Calculated properties

| Formula | System | Functional | Remark | Lattice thermal conductivity at 300 K with defect scattering from the mass difference only [W/m·K] |
|---|---|---|---|---|
| 4H-SiC | C-site Ta (Ta_C), 4H polytype, quasi-cubic (k) C site, charge +2, 1 unpaired electron, Ta relaxed off the site, no free-carrier scattering, 1e20 defects/cm³, averaged over directions | HSE06 (partly with r²SCAN force constants) + T-matrix and Boltzmann transport | the same calculation in r2SCAN missed its lab check on dopants that give free carriers; leaves out scattering by the defect's spin or reorientation; from a small supercell, whose images affect the defect strongly | 139 |